DFT results

Compound & Space group & Case & Functional & Density of electronic states g(E) within roughly 0.2 eV on either side of the Fermi level [states/eV per atom] \\
\hline
Sc4O3 & I4/mmm & on the lattice of Y4O3 & OFR2 & 0.799 \\
tetragonal MgTiRh4Zn2 & P4/mmm & +2.4% shear strain between [100] and [001] & hybrid DFT (HSE06) & 0.292 \\